Calculated properties

With PBEsol, we obtain for B11 TiAu [P4/nmm] a bulk resistivity × MFP, basal plane of 11.20 10⁻¹⁶ Ω m² and a ρλ product along [001] of 25.98 10⁻¹⁶ Ω m².

Calculations on Sc₂SiTe [R3m] (constrained to the Sc₂GeTe lattice) with PBEsol yield a bulk resistivity × MFP, basal plane of 37.27 10⁻¹⁶ Ω m² and a ρλ product along [001] of 29.64 10⁻¹⁶ Ω m².

With r²SCAN, we obtain for Ba2Ag [R-3m] a bulk resistivity × MFP, basal plane of 26.95 10⁻¹⁶ Ω m² and a ρλ product along [001] of 19.47 10⁻¹⁶ Ω m².

Calculations on aluminium (uniaxial strain ε = -3.6% along [111]) with OFR2 yield a bulk resistivity × MFP, basal plane of 5.089 10⁻¹⁶ Ω m² and a ρλ product along [001] of 5.724 10⁻¹⁶ Ω m².

With PBEsol, we obtain for SrGaSi (strontium gallium silicide) [I4₁md] a bulk resistivity × MFP, basal plane of 16.99 10⁻¹⁶ Ω m², a ρλ product along [001] of 18.74 10⁻¹⁶ Ω m², a νH of 0.198, a polycrystalline longitudinal sound velocity of 5.027 km/s, a transverse wave speed cT in a polycrystalline solid of 3.086 km/s and a ΘD (elastic) of 357.2 K.

With r2SCAN+rVV10, we obtain for bcc vanadium metal (+1.5% [111] uniaxial strain, lateral dimensions fixed) a bulk resistivity × MFP, basal plane of 3.586 10⁻¹⁶ Ω m², a ρλ product along [001] of 3.489 10⁻¹⁶ Ω m², a strain energy of 1.995 meV atom⁻¹ and a uniaxial stress (+ tensile, − compressive) of 3.286 GPa.

Calculations on Zr₂SiSb₃ [P4̄m2] with PBEsol yield a bulk resistivity × MFP, basal plane of 19.99 10⁻¹⁶ Ω m², a ρλ product along [001] of 89.56 10⁻¹⁶ Ω m², a νH of 0.231, a polycrystalline longitudinal sound velocity of 5.158 km/s, a transverse wave speed cT in a polycrystalline solid of 3.051 km/s and a ΘD (elastic) of 361.9 K.

Calculations on bcc potassium metal ((001) plane strained biaxially by -2%) with optPBE-vdW yield a bulk resistivity × MFP, basal plane of 21.75 10⁻¹⁶ Ω m², a ρλ product along [001] of 21.66 10⁻¹⁶ Ω m², a strain energy of 0.638 meV atom⁻¹ and a mean in-plane stress σ∥ (positive = tensile) of -0.047 GPa.

Calculations on the Zr-Nb-In compound ZrNbIn [I4mm] with r²SCAN yield a bulk resistivity × MFP, basal plane of 12.88 10⁻¹⁶ Ω m² and a ρλ product along [001] of 17.22 10⁻¹⁶ Ω m².

With r²SCAN, we obtain for the Pt-Ga compound PtGa [P6₃/mmc] (constrained to the PtSn lattice) a bulk resistivity × MFP, basal plane of 11.60 10⁻¹⁶ Ω m² and a ρλ product along [001] of 19.39 10⁻¹⁶ Ω m².

With PBEsol, we obtain for Hf2ZrCN2 [I4mm] a bulk resistivity × MFP, basal plane of 8.727 10⁻¹⁶ Ω m², a ρλ product along [001] of 15.08 10⁻¹⁶ Ω m², a νH of 0.218, a polycrystalline longitudinal sound velocity of 6.705 km/s, a transverse wave speed cT in a polycrystalline solid of 4.024 km/s and a ΘD (elastic) of 581.7 K.

With r²SCAN, we obtain for the W-Ir-Co compound W₂IrCo [I4/mmm] a bulk resistivity × MFP, basal plane of 7.754 10⁻¹⁶ Ω m² and a ρλ product along [001] of 9.530 10⁻¹⁶ Ω m².

With r²SCAN, we obtain for fluorite-type cobalt disilicide ((001) plane strained biaxially by +2%) a bulk resistivity × MFP, basal plane of 9.152 10⁻¹⁶ Ω m², a ρλ product along [001] of 10.19 10⁻¹⁶ Ω m², a strain energy of 7.091 meV atom⁻¹ and a mean in-plane stress σ∥ (positive = tensile) of 4.651 GPa.

Calculations on ordered CuGa₀.₅Al₁.₅ [P4̄m2] with PBEsol yield a bulk resistivity × MFP, basal plane of 9.118 10⁻¹⁶ Ω m², a ρλ product along [001] of 9.712 10⁻¹⁶ Ω m², a νH of 0.264, a polycrystalline longitudinal sound velocity of 6.035 km/s, a transverse wave speed cT in a polycrystalline solid of 3.419 km/s and a ΘD (elastic) of 453.1 K.

Calculations on the Zn-Rh-Pt compound ZnRh₂Pt [I4/mmm] with PBEsol yield a bulk resistivity × MFP, basal plane of 13.34 10⁻¹⁶ Ω m², a ρλ product along [001] of 18.01 10⁻¹⁶ Ω m², a νH of 0.326, a polycrystalline longitudinal sound velocity of 5.144 km/s, a transverse wave speed cT in a polycrystalline solid of 2.612 km/s and a ΘD (elastic) of 363.5 K.

Calculations on the Ag-Y-Sc compound AgY₂Sc [P4/mmm] (constrained to the MgY₂Sc lattice) with PBEsol (remark: doubtful: it relaxed to a cell whose proportions differ from the given one's by over 8%) yield a bulk resistivity × MFP, basal plane of 11.14 10⁻¹⁶ Ω m² and a ρλ product along [001] of 20.25 10⁻¹⁶ Ω m².